Computed values

crystal & symmetry & case & method & result \\
\hline
rock salt SbSc(100) surface & Fm$\bar{3}$m, #225 & - & the study of adsorption in HSE06 (starting from r2SCAN's structures) & hybrid-DFT (HSE06) adsorption energy for *O -0.33 eV \\
tetragonal AuCu(001) surface & I4$_{1}$/amd, #141 & - & the study of adsorption in HSE06 (starting from r2SCAN's structures) & hybrid-DFT (HSE06) adsorption energy for *O 2.07 eV; HSE06 adsorption energy of OH 0.63 eV; ΔE$_{ads}$(O) − ΔE$_{ads}$(OH) (HSE06) 1.44 eV \\
orthorhombic Au$_{3}$Y(130) surface & Cmcm, #63 & - & the study of adsorption in HSE06 (starting from r2SCAN's structures) & hybrid-DFT (HSE06) adsorption energy for *O -1.24 eV \\
Zr2Ta3Hg2C4 & P-3m1 & (0001) surface & the study of adsorption in HSE06 (starting from r2SCAN's structures) & hybrid-DFT (HSE06) adsorption energy for *O 2.11 eV \\
tetragonal AlCaPdSi$_{2}$(112) surface & I$\bar{4}$m2, #119 & - & the study of adsorption in HSE06 (starting from r2SCAN's structures) & hybrid-DFT (HSE06) adsorption energy for *O -1.37 eV \\
tetragonal Cd$_{7}$Sb$_{2}$Te$_{4}$(1112) surface & P4$_{2}$/nmc, #137 & - & the study of adsorption in HSE06 (starting from r2SCAN+rVV10's structures) & hybrid-DFT (HSE06) adsorption energy for *O 1.33 eV; hybrid-DFT (HSE06) adsorption energy for *S -0.12 eV; difference in adsorption energies (O minus S) at the HSE06 level 1.46 eV \\
rhombohedral C$_{4}$Hg$_{2}$Sc$_{2}$Ta$_{3}$(0001) surface & R$\bar{3}$m, #166 & - & the study of adsorption in HSE06 (starting from r2SCAN's structures) & hybrid-DFT (HSE06) adsorption energy for *O 1.82 eV \\
monoclinic Al$_{2}$As$_{3}$In(010) surface & Cc, #9 & - & the study of adsorption in HSE06 (starting from r2SCAN+rVV10's structures) & hybrid-DFT (HSE06) adsorption energy for *O 0.27 eV; hybrid-DFT (HSE06) adsorption energy for *S 0.00 eV; difference in adsorption energies (O minus S) at the HSE06 level 0.27 eV \\